r2SCAN+rVV10 run on InAlO3 (indium aluminum oxide) [P6_3/mmc, no. 194] finished: net magnetic moment μ = 0.00 Bohr magnetons per atom
r2SCAN run on Zr-Mn-Ga-Sn compound Zr3Mn3GaSn4 [P6_3/mmc, no. 194], (10-11) face finished: surface formation energy = 1.34 J/m^2
r2SCAN run on Hf-Mn-Sn compound HfMnSn2 [P2_1, no. 4] finished: net magnetic moment μ = 0.00 Bohr magnetons per atom
r2SCAN+rVV10 run on Li2Sn3S4 (lithium tin sulfide) [R-3m, no. 166], (0001) face (remark: perhaps lowered by a distortion) finished: surface formation energy = 0.22 J/m^2
r2SCAN+rVV10 run on La2Sn2O5 (lanthanum tin oxide) [P2_1/m, no. 11] finished: calculated band gap E_g = 1.24 eV
r2SCAN+DMFT at 600 K with a fixed double counting, paramagnetic run on V-Co-Ni compound V6CoNi [Pm-3, no. 200], double counting: fixed, bands: r2scan, kelvin: 600 finished: E_g (DMFT, paramagnetic) = 0.0 eV, ratio of the DMFT effective mass to the band mass = 1.30, Sommerfeld coefficient γ per formula unit from DMFT = 20.2 mJ/(mol K²), largest long-time local moment (z component, paramagnetic DMFT) = 0.16 μ_B, largest DMFT instantaneous local moment m_inst along the spin quantisation axis = 1.84 μ_B
r2SCAN run on Ta11Au2C9 (tantalum gold carbide) [R3m, no. 160] finished: B_0 = 279 GPa
r2SCAN run on V2PtSnSb2 (vanadium platinum tin antimonide) [Cmcm, no. 63] finished: maximum local moment m_max = 2.21 μ_B, magnetisation μ_0M = 0.00 T, magnitude of the spin polarization at the Fermi level = 0.00 %, FM stabilisation energy against the most favourable competing order = -187 meV per magnetic atom
r2SCAN run on VGe2 (vanadium germanide) [P6_222, no. 180] finished: maximum local moment m_max = 0.43 μ_B, magnetisation μ_0M = 0.11 T, magnitude of the spin polarization at the Fermi level = 34 %, FM stabilisation energy against the most favourable competing order = 7 meV per magnetic atom
r2SCAN+rVV10 run on NbSiSe3 [R-3, no. 148] finished: calculated ΔE (lowest direct gap − fundamental gap, free-standing 1L) = 0.26 eV, single-layer E_vac − E_VBM (E_vac − E_F for a metal) = 5.14 eV, vacuum potential step across an isolated monolayer = 0.00 eV, calculated bandgap difference ΔE_g (isolated layer minus bulk crystal) = 0.08 eV, 2D magnetization M_2D of a freestanding layer = 0 μB per nm²
r2SCAN run on OsNbO4 (osmium niobium oxide) [P2_12_12, no. 18] finished: net magnetic moment μ = 0.00 Bohr magnetons per atom
r2SCAN+U run on PbCu2O3 [C2/c] finished: calculated density = 7.76 g/cm3, decomposition energy ΔE_d (compound minus competing phases) = 35 meV atom⁻¹